Within PBEsol, Ta2NbTiN4 (Pmm2) is found to have a bulk modulus of 330 GPa.

Sr2InO3Cl (P4/nmm) was studied in SCAN+rVV10, where its computed band gap equals 2.80 eV.

CaLaPt4 (C2/m) was studied in HSE06, where its density of states within about 0.4 eV of the Fermi level equals 0.530 states/eV per atom.

Within r²SCAN+D3(BJ), MgZnPb2Br8 (C2/m) (remark: without LO-TO splitting) is found to have a highest zone-center phonon frequency of 226 cm⁻¹.

Ag2RuBr6 (R-3) was studied in HSE06, where its net magnetic moment equals 0.22 μB per atom.

SnTiSiGeO7 (P1) was studied in PBEsol, where its lowest optical phonon at the zone centre (negative if imaginary) equals 84.66 cm⁻¹, its mean electronic relative permittivity equals 5.522 and its long-wavelength refractive index (mean over directions) equals 2.350.

Within AM05, GaAlB2Sb4 (Pmm2) (+3% isotropic strain within the (001) plane) is found to have a volume of 24.0 Å³ per atom.

PtAg2In (I-4m2) was studied in r²SCAN, where its resistivity times mean free path, ρλ (in the basal plane) equals 9.681 10⁻¹⁶ Ω m² and its resistivity times mean free path, ρλ (along c) equals 8.276 10⁻¹⁶ Ω m².